crystal, symmetry, functional, result
Fe3CoPdNi, "P4mm, tetragonal", rMS-RPBEl, density of states within about 0.2 eV of the Fermi level 0.909 states/eV per atom; spin polarisation near the Fermi level -72.05 %; largest spin moment on one atom 3.024 μB
Ni2PdCuIn2, "P-6m2, hexagonal", r2SCAN+rVV10, density of states within about 0.2 eV of the Fermi level 0.462 states/eV per atom